Simulation summary

Task: estimate the r²SCAN with a full core hole result for an O atom (neighbours In at 2.12 Å (which has 5 O), In at 2.13 Å (5 O), In at 2.42 Å (5 O), In at 2.49 Å (6 O); 2.44 Å from the defect) at an O vacancy (charge +2; the missing O was bonded to 4 In; nearest metals In at 2.4 Å, In at 2.4 Å, In at 2.7 Å, In at 2.9 Å and Zn at 3.6 Å) in amorphous In-Zn oxide (In:Zn = 2:1) (1 eV broadening, energy scale calibrated to ZnO's measured peak) (remark: not checked against measurements; a learned potential made the glass).
Answer: O K-edge XAS peak cross-section (1st of 3 peaks) 0.98 Mb, O K-edge XAS intensity at the top of peak 2 of 3 (as a cross section) 0.73 Mb and O K-edge XANES peak cross-section (peak 3 of 3) 0.36 Mb

Q: What does LAK with a full core hole on r²SCAN geometries give for an O atom (neighbours Zn at 1.86 Å (which has 3 O), Ga at 1.87 Å (4 O), Zn at 1.92 Å (4 O)) in amorphous gallium zinc oxide with an atomic Ga:Zn ratio of 1:1 (no defects, quench #5, broadening = 1 eV, energy calibrated to expt. ZnO peak) (remark: not checked against measurements; a learned potential made the glass)?
A: The O K-edge XAS peak cross-section (1st of 4 peaks) is 0.95 Mb, the O K-edge XAS intensity at the top of peak 2 of 4 (as a cross section) is 0.71 Mb, the O K-edge XANES peak cross-section (peak 3 of 4) is 0.53 Mb and the O K-edge absorption cross section at the 4th of 4 peaks is 0.47 Mb.

Q: What does LAK with a full core hole on r²SCAN geometries give for an O atom (neighbours Ga at 1.87 Å (which has 4 O), Ga at 1.94 Å (5 O), In at 2.29 Å (6 O)) in non-crystalline In–Ga–Zn oxide with [In]:[Ga]:[Zn] = 2:3:1 (no defects, quench #5, broadening = 1 eV, energy calibrated to expt. ZnO peak) (remark: not checked against measurements; a learned potential made the glass)?
A: The O K-edge XAS peak cross-section (1st of 4 peaks) is 1.26 Mb, the O K-edge XAS intensity at the top of peak 2 of 4 (as a cross section) is 0.71 Mb, the O K-edge XANES peak cross-section (peak 3 of 4) is 0.67 Mb and the O K-edge absorption cross section at the 4th of 4 peaks is 0.39 Mb.

Q: What does LAK with a full core hole on r²SCAN geometries give for an O atom (neighbours Ga at 1.83 Å (which has 4 O), Ga at 1.87 Å (4 O), Zn at 2.06 Å (4 O)) in amorphous InGaZnO4 of low density (4.75 g/cm³) (defect-free, quenched sample 5, 1 eV broadening, energy scale calibrated to ZnO's measured peak) (remark: not checked against measurements; a learned potential made the glass)?
A: The O K-edge XAS peak cross-section (1st of 2 peaks) is 1.18 Mb and the O K-edge XAS intensity at the top of peak 2 of 2 (as a cross section) is 0.60 Mb.

Q: What does r²SCAN with half a core hole give for an O atom (neighbours Zn at 1.91 Å (which has 4 O), Zn at 1.93 Å (4 O), In at 2.02 Å (5 O)) in amorphous indium zinc oxide with an atomic In:Zn ratio of 1:5 (no defects, quench #6, broadening = 1 eV, energy calibrated to expt. ZnO peak) (remark: not checked against measurements; a learned potential made the glass)?
A: The O K-edge XAS peak cross-section (1st of 4 peaks) is 0.79 Mb, the O K-edge XAS intensity at the top of peak 2 of 4 (as a cross section) is 0.79 Mb, the O K-edge XANES peak cross-section (peak 3 of 4) is 0.82 Mb and the O K-edge absorption cross section at the 4th of 4 peaks is 0.49 Mb.

Q: What does LAK with a full core hole on r²SCAN geometries give for an O atom (neighbours In at 2.11 Å (which has 5 O), In at 2.14 Å (5 O), In at 2.33 Å (6 O), In at 2.39 Å (6 O); 2.53 Å from the defect) at an O vacancy (charge +2; the missing O was bonded to 3 In; nearest metals In at 2.3 Å, In at 2.3 Å, In at 2.6 Å, In at 3.0 Å and In at 3.5 Å) in a-In2O3 (1 eV line broadening, absolute energy scale set by the measured peak of ZnO) (remark: not checked against measurements; a learned potential made the glass; includes a lasting rearrangement of the glass)?
A: The O K-edge XAS peak cross-section (1st of 3 peaks) is 0.85 Mb, the O K-edge XAS intensity at the top of peak 2 of 3 (as a cross section) is 0.72 Mb and the O K-edge XANES peak cross-section (peak 3 of 3) is 0.52 Mb.

Q: What does r²SCAN with a full core hole give for an O atom (neighbours Zn at 1.96 Å (which has 4 O), Zn at 1.99 Å (3 O), Zn at 2.06 Å (4 O), Zn at 2.10 Å (5 O); 2.49 Å from the defect) at an O vacancy (charge 0; the missing O was bonded to 1 Ga and 2 Zn; nearest metals Zn at 1.6 Å, Zn at 1.6 Å, Ga at 1.6 Å, Zn at 3.2 Å and Zn at 3.4 Å) in amorphous Ga-Zn oxide (Ga:Zn = 1:5) (1 eV broadening, energy scale calibrated to ZnO's measured peak) (remark: not checked against measurements; a learned potential made the glass)?
A: The O K-edge XAS peak cross-section (1st of 3 peaks) is 1.13 Mb, the O K-edge XAS intensity at the top of peak 2 of 3 (as a cross section) is 0.61 Mb and the O K-edge XANES peak cross-section (peak 3 of 3) is 0.59 Mb.

Task: estimate the r²SCAN with half a core hole result for an O atom (neighbours Ga at 1.82 Å (which has 4 O), In at 2.04 Å (5 O), In at 2.19 Å (6 O)) in amorphous indium gallium oxide with an atomic In:Ga ratio of 2:1 (no defects, quench #4, broadening = 1 eV, energy calibrated to expt. ZnO peak) (remark: not checked against measurements; a learned potential made the glass).
Answer: O K-edge XAS peak cross-section (1st of 4 peaks) 1.03 Mb, O K-edge XAS intensity at the top of peak 2 of 4 (as a cross section) 0.93 Mb, O K-edge XANES peak cross-section (peak 3 of 4) 1.01 Mb and O K-edge absorption cross section at the 4th of 4 peaks 0.43 Mb

Q: What does LAK with a full core hole on r²SCAN geometries give for the mean spectrum of 8 random O atoms in non-crystalline In–Ga–Zn oxide with [In]:[Ga]:[Zn] = 1:3:2 (no defects, quench #8, broadening = 1 eV, energy calibrated to expt. ZnO peak) (remark: not checked against measurements; a learned potential made the glass)?
A: The O K-edge XAS peak cross-section (1st of 3 peaks) is 1.04 Mb, the O K-edge XAS intensity at the top of peak 2 of 3 (as a cross section) is 0.88 Mb and the O K-edge XANES peak cross-section (peak 3 of 3) is 0.36 Mb.